Computed values

Ta2NbSi6 (#21), +1.6% isotropic strain within the (100) plane | GGA-PBE | longest distance from Si to its first shell of neighbours 2.903 Å | strain normal to the (100) plane -0.644 %
ZrTi3Si2Ge2 (#6), at 16 GPa | r2SCAN meta-GGA | longest distance from Si to its first shell of neighbours 2.746 Å | change in volume -8.898 %
SnGeSi2O8 (#6), +0.75% isotropic strain within the (001) plane | GGA-PBEsol | longest distance from Si to its first shell of neighbours 1.866 Å | strain normal to the (001) plane -0.796 %
HfZrNi2Si4 (#6), -0.75% isotropic strain within the (001) plane | GGA-PBEsol | longest distance from Si to its first shell of neighbours 2.917 Å | strain normal to the (001) plane 0.861 %
TiGeSi (#22) | GGA-PBEsol | longest distance from Si to its first shell of neighbours 2.809 Å
HfGeSi2O8 (Imm2), +2% biaxial strain in the (001) plane | GGA-PBEsol | longest distance from Si to its first shell of neighbours 2.061 Å | strain normal to the (001) plane -1.094 %
Sn2Si3Ge5 (#8), -1.2% isotropic strain within the (100) plane | GGA-PBEsol | longest distance from Si to its first shell of neighbours 2.592 Å | strain normal to the (100) plane 0.719 %
ZrTiSi2 (#26), uniaxial strain ∥ [001]: +1% | GGA-PBEsol | longest distance from Si to its first shell of neighbours 2.868 Å | mean transverse strain -0.274 %
SnSi2O6 (#5), -1.5% isotropic strain within the (001) plane | GGA-PBEsol | longest distance from Si to its first shell of neighbours 1.639 Å | strain normal to the (001) plane 0.612 %
Ru5NiGe3Si3 (Imm2), +1.6% uniaxial strain along [010] | r2SCAN meta-GGA | longest distance from Si to its first shell of neighbours 3.020 Å | mean transverse strain -0.576 %
SiO2 (Pna21), -3% biaxial strain in the (001) plane | GGA-PBE | longest distance from Si to its first shell of neighbours 1.629 Å | strain normal to the (001) plane 0.347 %
TiMoSi4 (Amm2) | GGA-PBEsol | longest distance from Si to its first shell of neighbours 2.781 Å